Calculated properties

Compound	Symmetry	Case	experimental value	Theory	Remark	Result
monoclinic ordered Hf0.5Zr0.5N	No. 12	-	-	MS2	-	N(E) within ~0.2 eV of EF 0.313 states/eV per atom
trigonal Sn3S4Se2	No. 164	P-3m1 order with 33% unlike pairs	-	DFT-LDA	doubtful: it includes the strain energy of another functional's geometry	energy relative to the P-3m1 ordering with 17% unlike pairs 2.122 meV per atom
trigonal GeSi2	No. 156	-2.4% biaxial strain in the (11-20) plane	-	GGA-PBEsol	-	length of lattice vector a 3.837 Å; c-axis length 9.297 Å; density ρ 3.542 g/cm3; average nearest-neighbor distance 2.335 Å; shortest Si–neighbor distance in the first coordination shell 2.312 Å; maximum first-shell Si–neighbour separation r_max 2.375 Å
tetragonal TiSi2	No. 139	-	TiSi2 (orthorhombic, Fddd): formation enthalpy -42.9 kcal/mol	PET-MAD-S 1.6 (machine-learned potential)	-	E_f -0.33 eV atom⁻¹
Cd2SnGeO6	R3	-	-	DFT-LDA	doubtful: it includes the strain energy of another functional's geometry	E_f -1.74 eV atom⁻¹
trigonal TiS2	No. 164	+3% biaxial strain in the (0001) plane, other dimensions held	-	LDA (VWN)	-	average Fermi velocity 2.814 10⁵ m/s
trigonal WMoSe3Te	No. 156	-	-	PBE+rVV10L	doubtful: it includes the strain energy of another functional's geometry	E_f -0.48 eV atom⁻¹
tetragonal P2TaNbO8	No. 119	on the lattice of B2TaNbO8	-	DFT-LDA	-	average nearest-neighbor distance 1.573 Å; mean P-site bond distance (CN = 4) 1.490 Å
SnSiSSe3	-	isolated sheet, on the lattice of SnGeSSe3	-	r2SCAN meta-GGA	doubtful	EA 5.72 eV
orthorhombic NbMo3Se8	No. 25	-	-	GGA-PBE	-	calculated bandgap 0.00 eV
rhombohedral In4GaP3Sb2	No. 160	-4.5% biaxial strain in the (11-20) plane	-	GGA-PBEsol	-	length of lattice vector a 4.173 Å; c-axis length 50.50 Å; density ρ 5.437 g/cm3; average nearest-neighbor distance 2.515 Å; shortest In–neighbor distance in the first coordination shell 2.479 Å; maximum first-shell In–neighbour separation r_max 2.741 Å
Pt	-	-	bulk modulus 277 GPa (298 K)	r2SCAN meta-GGA	-	bulk modulus 272 GPa